When Cs2P2S5O in Imm2 is calculated with MACE-MPA-0+D3(BJ) (machine-learned potential), the isotropic aggregate VS is 1.377 km/s and the Debye temperature ΘD from the average sound velocity is 148.5 K.

When InAu2Ag4 in Cm is calculated with PET-OMAD-S (machine-learned potential), the isotropic aggregate VS is 1.538 km/s and the Debye temperature ΘD from the average sound velocity is 199.9 K.

We ran PBEsol on Mg2Cd2S3Se in Amm2 and found that its isotropic aggregate VS is 2.108 km/s and its Debye temperature ΘD from the average sound velocity is 243.7 K.

We ran HSE06 on CuIrMoV in Pmmm and found that its isotropic aggregate VS is 3.008 km/s and its Debye temperature ΘD from the average sound velocity is 421.6 K.

We ran vdW-DF-C09 on Cd3HgMg2S3Te3 in P31m and found that its isotropic aggregate VS is 1.420 km/s and its Debye temperature ΘD from the average sound velocity is 156.6 K.

When InAcSe2 in P21/m is calculated with PBEsol, the isotropic aggregate VS is 2.002 km/s and the Debye temperature ΘD from the average sound velocity is 219.2 K.

We ran PBEsol on TiTa4CN4 in P3m1 and found that its isotropic aggregate VS is 3.917 km/s and its Debye temperature ΘD from the average sound velocity is 589.2 K.

When SnCaK2S4 in P2/m is calculated with PBEsol, the isotropic aggregate VS is 2.853 km/s and the Debye temperature ΘD from the average sound velocity is 324.1 K.

When Zn2Au4YLa5 in I4mm is calculated with MACE-MPA-0 (machine-learned potential), the isotropic aggregate VS is 1.485 km/s and the Debye temperature ΘD from the average sound velocity is 167.0 K.

We ran PBEsol on LiCuInAlSe4 in I-4 and found that its isotropic aggregate VS is 2.044 km/s and its Debye temperature ΘD from the average sound velocity is 238.9 K.

We ran SevenNet-0 (machine-learned potential) on MgBa2S2BrCl in I4mm and found that its isotropic aggregate VS is 1.685 km/s and its Debye temperature ΘD from the average sound velocity is 181.8 K.

When CdMg3SeTe3 in Amm2 is calculated with PBEsol, the isotropic aggregate VS is 1.733 km/s and the Debye temperature ΘD from the average sound velocity is 183.2 K.

When Ca2HgSSe2 in Cmc21 is calculated with PBEsol, the isotropic aggregate VS is 1.515 km/s and the Debye temperature ΘD from the average sound velocity is 166.4 K.

We ran r²SCAN on Au2Na5Ag in P-4m2 and found that its isotropic aggregate VS is 1.233 km/s and its Debye temperature ΘD from the average sound velocity is 147.9 K.

We ran PBEsol on AlGaAs2 in Pmm2 and found that its isotropic aggregate VS is 3.029 km/s and its Debye temperature ΘD from the average sound velocity is 353.3 K.

We ran MACE-MPA-0 (machine-learned potential) on Nb5W3 in R32 and found that its isotropic aggregate VS is 1.876 km/s and its Debye temperature ΘD from the average sound velocity is 242.8 K.

When Pt2TiMg in P4/mmm is calculated with PBEsol, the isotropic aggregate VS is 2.531 km/s and the Debye temperature ΘD from the average sound velocity is 338.8 K.

We ran PET-OMAD-S (machine-learned potential) on ZrSc7Sb4 in I-42m and found that its isotropic aggregate VS is 2.636 km/s and its Debye temperature ΘD from the average sound velocity is 310.5 K.

When Ga4Re3MnSi4 in I4mm is calculated with PET-OMat-S (machine-learned potential), the isotropic aggregate VS is 3.543 km/s and the Debye temperature ΘD from the average sound velocity is 487.8 K.

We ran PBEsol on NaHClBr in Cm and found that its isotropic aggregate VS is 1.153 km/s and its Debye temperature ΘD from the average sound velocity is 131.8 K.

When Na8SeS3 in Pm-3m is calculated with PET-OMat-S (machine-learned potential), the isotropic aggregate VS is 2.644 km/s and the Debye temperature ΘD from the average sound velocity is 301.0 K.

We ran Hartree-Fock+SOC on Cd3BeTeSe3 in R3m and found that its isotropic aggregate VS is 2.130 km/s and its Debye temperature ΘD from the average sound velocity is 230.2 K.

We ran PET-OMat-S (machine-learned potential) on AgAuZnSiTe4 in I-4 and found that its isotropic aggregate VS is 1.678 km/s and its Debye temperature ΘD from the average sound velocity is 179.0 K.

We ran SevenNet-0+D3(BJ) (machine-learned potential) on Cu3YLa2O6 in C2/m and found that its isotropic aggregate VS is 2.039 km/s and its Debye temperature ΘD from the average sound velocity is 267.1 K.

When Ba3Mg2CdO6 in C2 is calculated with PBEsol, the isotropic aggregate VS is 2.471 km/s and the Debye temperature ΘD from the average sound velocity is 317.9 K.

We ran SG4 on YInSc2N4 in P2/m and found that its isotropic aggregate VS is 4.623 km/s and its Debye temperature ΘD from the average sound velocity is 660.4 K.

We ran PBEsol on CaBa2Na3P2As in Amm2 and found that its isotropic aggregate VS is 2.650 km/s and its Debye temperature ΘD from the average sound velocity is 293.9 K.

When Cs2Rb2TlBr5 in C2 is calculated with MACE-MPA-0 (machine-learned potential), the isotropic aggregate VS is 1.228 km/s and the Debye temperature ΘD from the average sound velocity is 114.5 K.

When Ba2Sr2CuPdO4Se2 in I-4m2 is calculated with HSE06, the isotropic aggregate VS is 2.465 km/s and the Debye temperature ΘD from the average sound velocity is 304.0 K.

When RhIrW2 in Cmmm is calculated with r²SCAN, the isotropic aggregate VS is 3.156 km/s and the Debye temperature ΘD from the average sound velocity is 425.5 K.

When Mn2VAl3 in P4/mmm is calculated with r²SCAN, the isotropic aggregate VS is 4.331 km/s and the Debye temperature ΘD from the average sound velocity is 596.7 K.

We ran PET-OMat-S (machine-learned potential) on WCo3AlCu in I4/mmm and found that its isotropic aggregate VS is 2.817 km/s and its Debye temperature ΘD from the average sound velocity is 409.5 K.